Computed values

Crystal  Case  Theory  Remark  Result
clean Ge(100)-p(2×2) with buckled dimers  band of the rock of CH3 bonded to C (mixed with the rock of CH3 bonded to N; C-C stretch of CH3 bonded to C; the highest in wavenumber of 3 such; 5 modes per cell) at the reacting site after the step Hf(NEtMe)4 → Hf(NEtMe)3* + NEtMe*, simulation cell of 1.3 nm²  rev-vdW-DF2  not checked against measurements; the product may have lower forms  infrared intensity (per cell, field normal to the surface) 7.8 km/mol
unsupported w-ZnO(0001) film (P6_3mc, 6 cation layers)  2×2 supercell, 4 OH⁻ adsorbed on the positive surface and as many H⁺ on the negative surface per 36 Å² cell  r²SCAN+rVV10  not checked against measurements; without spin, though a triplet is lower in r2SCAN+rVV10  change from the bulk in the spacing between cation layers 1 and 2 (counted from the polarization's positive face) 8.8 %; change from the bulk in the spacing between cation layers 2 and 3 (counted from the polarization's positive face) 1.9 %; change from the bulk in the spacing between cation layers 3 and 4 (counted from the polarization's positive face) 0.4 %; change from the bulk in the spacing between cation layers 4 and 5 (counted from the polarization's positive face) 0.3 %; change from the bulk in the spacing between cation layers 5 and 6 (counted from the polarization's positive face) 0.1 %